Computed values

Formula  Symmetry  System  Functional  Remark  Result
polar o-ZrO2 co-doped on the cation sublattice with La (6.25%) and Ta (6.25%)  -  biaxially strained (-2%) (001) film, single Zr28La2Ta2O64 SQS, coherent polarization reversal by exchange of the polar and nonpolar spacer layers  r²SCAN  the same calculation in r2SCAN+rVV10 missed its lab check; real films switch at far lower fields  intrinsic coercive field from the path's steepest slope (forward) 8.2 MV/cm; intrinsic coercive field from the path's steepest slope (backward) 8.9 MV/cm
amorphous Ga-Zn oxide (Ga:Zn = 5:1)  -  H atom (of a hydroxyl; nearest O at 0.968 and 2.15 Å; its O has Ga at 1.90 Å (which has 3 O), Ga at 1.97 Å (5 O)) at interstitial H (charge -1; as a hydroxyl; nearest metals Ga at 2.4 Å, Ga at 2.5 Å, Zn at 2.8 Å, Ga at 2.9 Å and Ga at 3.0 Å)  LAK on r2SCAN geometries  such values missed their lab check, which had only other elements; a learned potential made the glass; metals trap two of the electrons; includes a lasting rearrangement of the glass  quadrupole coupling C_Q of ²H 0.287 MHz; field-gradient asymmetry η 0.05
4H-SiC  P63mc  Al on Si's site next to B on Si's site, 4H polytype, charge -1, spin 1/2, on the hexagonal site of Si and the quasi-cubic site of Si, about Cs symmetry, nucleus: C with 3 Si at 1.86 Å, with the most spin  PBEsol on HSE06 geometries  -  isotropic ¹³C hyperfine coupling a 62.4 MHz; axial ¹³C hyperfine coupling b (A∥ = a + 2b) 44.1 MHz; net spin on the atom (in its Voronoi cell) 0.494 electrons
Rh at the Σ5 (310)[001] symmetric tilt grain boundary in bcc Mo  -  one solute atom per 0.78 nm²  RPBE  only its sign in r2SCAN was checked against measurements  Rice-Wang change in the work of separation per solute atom (negative if embrittling) (solute left where the cleavage finds it) -0.62 eV
the reaction CHCHO* → HCO* + CH* on Ir(100)  -  -  rev-vdW-DF2  not checked against measurements  reaction energy (each species adsorbed separately) -0.62 eV
indium gallium zinc oxide  R3m  Ce_Zn, ordered host, 1×10²⁰ defects per cm³ in charge state +2, excluding free-carrier scattering  r2SCAN + T-matrix and Boltzmann transport  this method missed its lab check on dopants that give free carriers; the defect's scattering is probably a little low; the real, disordered material conducts heat much less well  mean phonon-defect scattering rate from the force-constant change alone (0.5 THz) 0.27 ns⁻¹; mean phonon-defect scattering rate from the force-constant change alone (1 THz) 5.0 ns⁻¹; mean phonon-defect scattering rate from the force-constant change alone (1.5 THz) 52 ns⁻¹; mean phonon-defect scattering rate from the force-constant change alone (2 THz) 120 ns⁻¹; mean phonon-defect scattering rate from the force-constant change alone (3 THz) 79 ns⁻¹; mean phonon-defect scattering rate from the force-constant change alone (4 THz) 42 ns⁻¹
solid Lu(C15H26NSi)(C4H14NSi2)2 (C15H26NSi has SMILES Cc1c(C)c(C)[c-]([Si](C)(C)N2CCCC2)c1C, C4H14NSi2 has SMILES C[SiH](C)[N-][SiH](C)C)  -  molecular solid, P21/c, 4 f.u. per primitive cell  rev-vdW-DF2  -  mean Lu-N bond length 2.327 Å; mean Lu-C bond length 2.628 Å; shortest intermolecular C-H contact 2.69 Å; shortest intermolecular H-H contact 2.17 Å; shortest intermolecular Si-H contact 3.33 Å
α-cristobalite SiO2(101) surface with 4.9 single silanol groups per nm²  -  C atom (in a molecule with no bond to the surface; bonded to 3 H and N) of intact adsorbed MeNH2, surface coverage 0.61 nm⁻²  r2SCAN+rVV10  -  bond length C-H 1.09 Å; bond length C-N 1.47 Å; height above the adsorbate-free surface's top heavy atom 1.3 Å
hydroxylated (-111) face of monoclinic-phase HfO2 bearing 2.3 terminal and 2.3 bridging OH groups per square nanometer  -  C atom (in C9H17N2Zr; bonded to 3 H and N; one of 4 alike) of the adsorbed product of the step O-H* + ZrCp(NMe2)3 → O-Zr(C5H5)(NMe2)2* + HNMe2, surface coverage 0.76 nm⁻²  PBEsol ΔSCF on r2SCAN+rVV10 geometries  not checked against measurements; the product may have lower forms  core-level C 1s binding-energy shift (relative to C bonded to 3 H and N in gaseous ZrCp(NMe2)3) -0.62 eV
tungsten diselenide  -  primary knock-on tungsten atom, 2H stacking, 6 Se nearest neighbours, 0 K, 150-atom cell with r2SCAN+rVV10 lattice parameters, initial velocity roughly 3° from [10-10], at 65° to a bond, line of flight passing 1.5 Å from the W atom 2.9 Å ahead  r2SCAN molecular dynamics  -  greatest kinetic energy of any other atom (after a recoil of 6.91 eV) 0.3 eV; greatest kinetic energy of any other atom (after a recoil of 11.9 eV) 2.5 eV; greatest kinetic energy of any other atom (after a recoil of 14.3 eV) 2.8 eV; greatest kinetic energy of any other atom (after a recoil of 17.2 eV) 3.4 eV; greatest kinetic energy of any other atom (after a recoil of 20.6 eV) 4.3 eV; greatest kinetic energy of any other atom (after a recoil of 24.8 eV) 5.5 eV
antipolar Pbca phase of ZrO2 with Y and V substituted on 3.12% and 3.12% of the cation sites, respectively  -  fully relaxed, single Zr30YVO64 SQS  r²SCAN  not checked against measurements  shortest edge of the pseudocubic cell 5.044 Å; middle edge of the pseudocubic cell 5.101 Å; longest edge of the pseudocubic cell 5.268 Å
Si-rich a-SiN:H with 13 at.% H (Si52N56H16 model)  -  reaction Si-Si + HCl → Si-Cl + H-Si of one molecule with one Si-Si bond, cleaving one typical 2.44 Å bond, attacked Si center with 3 N and 1 Si ligands, leaving Si with 3 N and 1 Si, angles to the bond at the leaving atom 90°, 114° and 119°  r2SCAN+rVV10  the glass is a bond-switching model  zero-point correction to the energy of the molecule beside the bond before it reacts (relative to the free gas and the empty glass) 0.11 eV; zero-point correction to the transition-state energy (relative to the free gas and the empty glass) 0.07 eV; zero-point correction to the reaction energy (from the free gas and the empty glass) 0.14 eV